| crystal | space group | system | method | remark | result |
|---|---|---|---|---|---|
| a shorted capacitor of wurtzite Al0.67Sc0.33N (0001) between Mo(110) electrodes | - | 6 cation planes thick, ordered alloy with zigzag chains of the rarer cation, bcc Mo strained to fit the film, abrupt single-domain model, at the interface that the polarization points toward | r²SCAN+rVV10 | not checked against measurements | distance from the film's outermost cations to the electrode's first plane 2.59 Å; buckling of the electrode's first plane 0.43 Å; Bader charge of the nearer half of the electrode -3.22 e/nm²; mean Bader charge of the film's outermost N -2.21 e; greatest height of the film's N beyond its outermost cations -0.31 Å |
| amorphous SiO2 with 4.1 OH per nm² | - | reaction [C4H10O2Si]H* + MoO2Cl2 → [C4H10O2Si]MoO2Cl* + HCl at a full inhibitor layer of butyltrihydroxysilane (bound by Si(nBu)(OH)3 + H* → SiC4H11O2* + H2O; 2.8 per nm²), less one molecule per cell,, 1.45 nm² cell, gas at 10 Pa | transition-state theory on r²SCAN+rVV10 | not checked against measurements; an unconfirmed saddle; one patch of a glass that a learned potential made; the slab has a lower form; with estimated vibrations | log10 of the prefactor of the reaction from the adsorbed state in s⁻¹ (400 °C) 13.4; log10 of the rate constant of the reaction from the adsorbed state in s⁻¹ (400 °C) 7.9 |
| bare W(110) versus methylated amorphous SiO2 (a model of SiOCH), with 2.8 Si-CH3 and 1.4 OH per nm² | - | initial uptake of pentakis(dimethylamido)tantalum with no inhibitor, precursor at 10 Pa | transition-state theory on rev-vdW-DF2//r²SCAN+rVV10 (no better than guessing on published processes) | this method missed its lab check on sticking probabilities; first steps on ideal surfaces, not a film's selectivity; one patch of a glass that a learned potential made; the slab may have a lower form; this approach missed its lab check on selectivity; uptake on W(110) may be too high | log10 of the uptake rate on W(110) over that on SiOCH (150 °C) 0.0; log10 of the uptake rate on W(110) over that on SiOCH (250 °C) 0.0; log10 of the uptake rate on W(110) over that on SiOCH (350 °C) 0.1 |
| atomic Cl adsorbed on Al-terminated Al3Ti(110) | - | - | optB88-vdW//rev-vdW-DF2 | the same calculation in rev-vdW-DF2 missed its lab check | adsorption energy (negative if bound) -3.70 eV; formation energy (against HCl(g) and H2(g)) -1.50 eV |
| Nb,N-codoped monoclinic Hf₀.₅Zr₀.₅O₂ (P21/c) with Nb on 6.25% of cation sites and N on 3.12% of anion sites | - | stress-free, one quasi-random Hf15Zr15Nb2O62N2 cell | r²SCAN+rVV10 | not checked against measurements | mean optical permittivity 4.93 |
| Si | - | B_{Si}–N_{Si}, in its lowest form at each charge | HSE06 hybrid DFT | - | change in formation energy at a hydrostatic volume change of -1.5% (charge -1, Fermi level at the valence band top) -294 meV; change in formation energy at a hydrostatic volume change of +1.5% (charge -1, Fermi level at the valence band top) 278 meV; change in formation energy at -2% biaxial strain in the (001) plane in the most favourable orientation (charge -1, Fermi level at the valence band top) -622 meV; change in formation energy at -1% strain under uniaxial stress along [110] in the most favourable orientation (charge -1, Fermi level at the valence band top) -266 meV; change in formation energy at +1% strain under uniaxial stress along [110] in the most favourable orientation (charge -1, Fermi level at the valence band top) -11 meV |
| tetragonal Ag1 Li1 | I4₁/amd, tetragonal | r2SCAN structure | PBEsol + Boltzmann transport with a constant mean free path | not checked against measurements; the lattice has imaginary phonons at 295 K in one or more functionals | transverse orbital magnetoresistance Δρ/ρ (averaged over three axes, with field times mean free path at 100 T nm) 0.90 %; transverse orbital magnetoresistance Δρ/ρ (averaged over three axes, with field times mean free path at 1000 T nm) 25 %; longitudinal orbital magnetoresistance Δρ/ρ (averaged over three axes, with field times mean free path at 100 T nm) 0.48 %; longitudinal orbital magnetoresistance Δρ/ρ (averaged over three axes, with field times mean free path at 1000 T nm) 16 % |
| Gd-doped anatase TiO₂ with 2 Gd substituting for Ti and 1 oxygen vacancy per 12 formula units | - | lowest arrangement found, stress-free, space group P1 | r²SCAN+rVV10 | not checked against measurements; the anatase cell is partly reconstructed; 4f levels left out | computed band gap 3.0 eV |
| bare C54-TiSi2(001) | - | F atom (bonded to Si; one of 2 alike) of intact adsorbed SiF4, coverage 0.64 per nm² | r²SCAN ΔSCF on r²SCAN+rVV10 geometries | its lab check passed, but had no case like this; the thin slab distorts; the surface is metastable, as it has a lower form; a bond of the surface opens | core-level F 1s binding energy (from the Fermi level, calibrated to one measured line) 686.51 eV |
| bare cubic TaN(100), distorted | - | reaction BuPO3H2 → O2P(OH)Bu* + H* (by O-H scission, on the surface's metal atoms; BuPO3H2 = butylphosphonic acid), 1.54 nm² cell | r²SCAN+rVV10 | this method missed its lab check on barriers; a structure isn't fully relaxed; the adsorbed molecule has all but reacted; the ideal slab's distortion is peculiar to this cell | activation barrier (from the adsorbed state) 0.88 eV |
| amorphous HfO₂ capacitor with TiN(001) electrodes and 5.2 excess O atoms per nm² | - | N atom (bonded to 5 Ti at 2.12 to 2.18 Å and 1 La at 2.98 Å; bonded to the added La; in the electrode's outer plane) at La on Hf's site (2.9 Å into the amorphous HfO2 from the electrode's outer plane) in a stack | r²SCAN ΔSCF | atoms' shifts narrowly missed their lab check; one small model of the interface; the stack has a lower, rebuilt form; includes a wider rearrangement of the stack; atoms move off their sites | core-level N 1s binding energy (from the Fermi level, calibrated to one measured line) 396.49 eV; core-level N 1s binding-energy shift (relative to the mean line inside the electrode without the defect) -0.80 eV |
| Mo(CH2CCH2)Cp(CO)2 adsorbed on Mo(111) | - | - | rev-vdW-DF2 | this method missed its lab check | formation energy (against Mo(s), CH4(g), H2O(g) and H2(g)) 7.69 eV |
| cubic Ge | Fd-3m, cubic | in uniaxial strain normal to (111), lateral lattice held | RPBE | - | true tensile stress (at 1.2% tensile strain) 1.45 GPa; true tensile stress (at 3% tensile strain) 3.42 GPa; true tensile stress (at 6% tensile strain) 6.24 GPa; true tensile stress (at 9% tensile strain) 8.36 GPa; true tensile stress (at 12% tensile strain) 9.79 GPa; true tensile stress (at 15% tensile strain) 10.6 GPa |
| gaseous GeCl3(OCH2CF3) | - | name: trichloro(2,2,2-trifluoroethoxy)germane | binary-encounter-Bethe (BEB) theory on Hartree-Fock orbitals with an ωB97M-V threshold | not checked against measurements | peak total electron-impact ionization cross section 18.0 Å²; electron energy at the peak of the ionization cross section 88 eV |
| an O vacancy with added NH near the interface of amorphous HfO2 on amorphous In2O3 | - | 6.5 Å into the amorphous In2O3 from interface 1 | HISS | one site in one model; a lower structure may be missing; not checked against measurements | binding energy (positive if bound) relative to a free NH radical (Fermi level at the CBM of amorphous In2O3) 4.49 eV |
| gaseous CBrI3 | - | name: bromotriiodomethane | ωB97M-V//ωB97X-D3(BJ) | - | I 5p share of the extra electron's orbital in the relaxed anion 55 %; C 2s share of the extra electron's orbital in the relaxed anion 18 %; C 2p share of the extra electron's orbital in the relaxed anion 16 %; Br 4p share of the extra electron's orbital in the relaxed anion 6 %; root-mean-square radius of the extra electron's orbital in the relaxed anion 2.4 Å |
| Co segregated at the Σ7 (21-30)[0001] symmetric tilt grain boundary in hcp Ru | - | one solute atom per 0.61 nm² | r2SCAN meta-GGA | not checked against measurements; the host has moments that may be an artifact | free-surface segregation energy from a substitutional site in bulk Ru (negative if bound) (solute at its most stable site on either fracture surface) -0.98 eV |
| BuSH adsorbed on bare monoclinic WO3(001) | - | coverage 0.92 per nm², intact | r²SCAN+rVV10 | - | deformation energy of the surface 0.19 eV; deformation energy of the adsorbate 0.05 eV; interaction energy of the deformed adsorbate and surface -1.48 eV; nonlocal dispersion term of the adsorption energy -0.46 eV |
| gas-phase dissociative ionization e⁻ + Cu(acac)(CNMe) → Cu(acac)⁺ + CNMe + 2 e⁻ | - | CNMe: methyl isocyanide, acac: acetylacetonato | ωB97M-V//ωB97X-D3(BJ) | not checked against measurements; the double hybrid and the other functionals disagree | thermochemical threshold energy at 0 K 9.40 eV |
| Ga1 N1 | - | Pdᵢ diffusion, path: the lowest for long-range travel within one plane, charge 0 | r2SCAN meta-GGA | not checked against measurements | migration barrier 0.69 eV; migration volume (positive if pressure raises the barrier) -0.3 Å³; slope of the migration barrier with tensile biaxial strain in the (001) plane 75 meV/%; slope of the migration barrier with tensile strain under uniaxial stress along [100] (minimum over orientations) 6 meV/%; slope of the migration barrier with tensile strain under uniaxial stress along [100] (maximum over orientations) 48 meV/% |
| the aqueous cleavage of the Ge-Ge bond of GeH2(GeH3)-GeH3 (a cluster model of germanium) by HF2⁻ | - | 3 further explicit waters, etchant at 1 mol/L, direct path with no adduct | B3LYP-D4/C-PCM | this method missed its lab check; a lower path may exist; ωB97M-V's barriers for Ge and SiGe are far above those from measured etch rates | Gibbs energy rise at 25 °C (between the two points that set ωB97M-V's barrier) 166.1 kJ/mol |
| amorphous InZnO_x (In/Zn = 5/1) | - | O atom (bonded to 2 In and 1 Zn at 1.95 to 2.13 Å), defect-free, quenched sample 2 | LAK on r²SCAN geometries | such values missed their lab check; a learned potential made the glass | quadrupole coupling C_Q of ¹⁷O -3.37 MHz |
| gas-phase reaction SiF3(OEt) → SiF3(OH) + C2H4 | - | - | r²SCAN-D4//PBE0-D3(BJ) | not checked against measurements | reaction enthalpy at 298 K 63.1 kJ/mol |
| reaction Ir(acac)3* → Ir(CH3C(O)CHC(CH2)O)(acac)2* + H* on Al/Ir-terminated IrAl(110) | - | acac: acetylacetonate | RPBE//rev-vdW-DF2 | this method puts whole depositions too far uphill | reaction energy (each species adsorbed separately) 0.27 eV |